Calculated properties

Task: estimate the r2SCAN meta-GGA result for NiRh3In4 (space group I4/mmm).
Answer: quadrupole coupling size (In) 42.2 MHz and highest NQR line (In) 7.03 MHz

Task: estimate the r2SCAN meta-GGA result for NbSi (space group Pnma).
Answer: mean Bader basin volume (Nb) 14.6 Å³ and mean Bader basin volume (Si) 16.1 Å³

Q: What does r2SCAN meta-GGA give for Ag2Mg2SeO6 (space group C2/m)?
A: The bulk over shear modulus is 2.37, the longitudinal sound speed is 5.10 km/s, the transverse sound speed is 2.65 km/s, the mean sound speed is 2.97 km/s, the Debye temperature is 378 K and the minimum lattice thermal conductivity is 1.1 W/(m K).

Q: What does r2SCAN+rVV10 give for Y3HfBi5 (space group P6_3/mcm)?
A: The colour CIELAB (L*) is 80, the colour CIELAB (a*) is -3, the colour CIELAB (b*) is 3 and the colour CIELAB (C*) is 4.